Q: What does PBE0 give for C6H16B2Cl4N2 (P-1)?
A: The computed smallest direct gap is 8.315 eV.

Q: What does r2SCAN+D3(BJ) give for C8H6N2O2Te4 (P-1) (under 1.5 GPa)?
A: The volume is 13.1 Å³ per atom.

Task: estimate the WC result for Pb4Hg3S6Se (R3m).
Answer: mean electron mass 0.13 electron masses

Task: estimate the vdW-DF-C09 result for Hg7Se5Te2 (R3m) (on the lattice of Cd7Se5Te2).
Answer: computed band gap 0.00 eV